Computed values

Calculations on Zr₃Pd₄Bi₄ in I4̄2m with HISS yield a computed VBM–CBM gap of 0.68 eV.
With sX-LDA, we obtain for HfZr₂Cu in P4/mmm (+1.6% (001) biaxial strain) a computed VBM–CBM gap of 0.00 eV.